Simulation summary

With r2SCAN meta-GGA, we obtain for the (331) face of Heusler Ru<sub>2</sub>FeSi a specific surface energy of 2.8 J/m2.